Calculated properties

GGA-PBE predicts that orthorhombic ordered HgSe0.4Te0.6 in Imm2, no. 44 (remark: without LO-TO splitting) has a highest zone-center phonon of 156 cm⁻¹.
GGA-PBE gives rhombohedral As2BeSn in R3m, no. 160 (remark: without LO-TO splitting) a highest zone-center phonon of 455 cm⁻¹.
SevenNet-l3i5 (machine-learned potential) predicts that Ti2GaSi in Pmc21 (remark: without LO-TO splitting) has a highest zone-center phonon of 385 cm⁻¹.
PET-OMat-S (machine-learned potential) gives rhombohedral ordered Hg0.4Zn0.6S in R3m, no. 160 (remark: without LO-TO splitting) a highest zone-center phonon of 319 cm⁻¹.
MACE-MPA-0 (machine-learned potential) predicts that orthorhombic NbSi4W in Cmmm, no. 65 (remark: without LO-TO splitting) has a highest zone-center phonon of 402 cm⁻¹.
MACE-MPA-0 (machine-learned potential) gives orthorhombic HfSiTa in Fmmm, no. 69 (remark: without LO-TO splitting) a highest zone-center phonon of 279 cm⁻¹.
PET-OMat-S (machine-learned potential) predicts that orthorhombic BiSbYb in Amm2, no. 38 (remark: without LO-TO splitting) has a highest zone-center phonon of 118 cm⁻¹.
GGA-PBEsol gives rhombohedral ordered Hg0.4Zn0.6S0.8Se0.2 in R3m, no. 160 (remark: without LO-TO splitting) a highest zone-center phonon of 330 cm⁻¹.
MACE-MPA-0 (machine-learned potential) gives NiZnSe2 in R-3m (remark: without LO-TO splitting) a highest zone-center phonon of 161 cm⁻¹.
PET-MAD-S 1.6 (machine-learned potential) gives Ge2BiSbTe5 in Cm (remark: without LO-TO splitting) a highest zone-center phonon of 165 cm⁻¹.
MACE-MPA-0 (machine-learned potential) gives TaReS2Te2 in Imm2 (remark: without LO-TO splitting) a highest zone-center phonon of 369 cm⁻¹.
GGA-PBE predicts that monoclinic ordered Co2Hf0.5Zr0.5Si2 in C2/m, no. 12 (remark: without LO-TO splitting) has a highest zone-center phonon of 507 cm⁻¹.
MACE-MPA-0 (machine-learned potential) predicts that CdHg2Zn3Se6 in Cm (remark: without LO-TO splitting) has a highest zone-center phonon of 192 cm⁻¹.
PET-OMat-S+D3(BJ) (machine-learned potential) predicts that rhombohedral ordered In0.5Ga0.5S in R3m, no. 160 (remark: without LO-TO splitting) has a highest zone-center phonon of 320 cm⁻¹.
GGA-PBEsol predicts that trigonal CuS2Zn in P3m1, no. 156 (remark: without LO-TO splitting) has a highest zone-center phonon of 328 cm⁻¹.
MACE-MPA-0 (machine-learned potential) predicts that NbRu2Al in P4/mmm (remark: without LO-TO splitting) has a highest zone-center phonon of 350 cm⁻¹.
PET-OMat-S+D3(BJ) (machine-learned potential) predicts that monoclinic BiSbSeTe2 in C2/m, no. 12 (remark: without LO-TO splitting) has a highest zone-center phonon of 167 cm⁻¹.
PET-MAD-S 1.6+D3(BJ) (machine-learned potential) predicts that monoclinic Pt2S2Se4Sn in C2, no. 5 (remark: without LO-TO splitting) has a highest zone-center phonon of 308 cm⁻¹.
PET-OMat-S (machine-learned potential) predicts that orthorhombic NbW3 in Cmmm, no. 65 (remark: without LO-TO splitting) has a highest zone-center phonon of 225 cm⁻¹.
GGA-PBE gives ScInN2 in Pmmn (remark: without LO-TO splitting) a highest zone-center phonon of 550 cm⁻¹.
GGA-PBEsol predicts that TiMoN2 in P-3m1 (remark: without LO-TO splitting) has a highest zone-center phonon of 622 cm⁻¹.
PET-OMat-S (machine-learned potential) gives trigonal CHf2N2Zr in P-3m1, no. 164 (remark: without LO-TO splitting) a highest zone-center phonon of 599 cm⁻¹.
PET-MAD-S 1.6 (machine-learned potential) predicts that TiHf2NbC4 in C2/m (remark: without LO-TO splitting) has a highest zone-center phonon of 702 cm⁻¹.
GGA-PBE predicts that VWGe2Si2 in Cmmm (remark: without LO-TO splitting) has a highest zone-center phonon of 384 cm⁻¹.
PET-OMAD-S (machine-learned potential) gives rhombohedral Pb4SeSnTe4 in R3m, no. 160 (remark: without LO-TO splitting) a highest zone-center phonon of 137 cm⁻¹.
SevenNet-l3i5 (machine-learned potential) predicts that tetragonal CaLi2Si in P4/mmm, no. 123 (remark: without LO-TO splitting) has a highest zone-center phonon of 380 cm⁻¹.
MACE-MPA-0 (machine-learned potential) gives TiMoCo in Ima2 (remark: without LO-TO splitting) a highest zone-center phonon of 254 cm⁻¹.
ADP (force field) predicts that orthorhombic Nb2Zr in Fmmm, no. 69 (remark: doubtful: it relaxed to a cell whose proportions differ from the given one's by over 8%; without LO-TO splitting) has a highest zone-center phonon of 185 cm⁻¹.
GGA-PBE gives monoclinic ordered PtGe0.5Si0.5 in P21/m, no. 11 (remark: without LO-TO splitting) a highest zone-center phonon of 376 cm⁻¹.
PET-OMat-S (machine-learned potential) predicts that cubic CoHfSi in F-43m, no. 216 (remark: without LO-TO splitting) has a highest zone-center phonon of 256 cm⁻¹.
PET-OMat-S (machine-learned potential) predicts that monoclinic Ga4Ni3 in C2/m, no. 12 (remark: without LO-TO splitting) has a highest zone-center phonon of 272 cm⁻¹.
GGA-PBEsol gives hexagonal In2MgN4Ti in P-6m2, no. 187 (remark: without LO-TO splitting) a highest zone-center phonon of 577 cm⁻¹.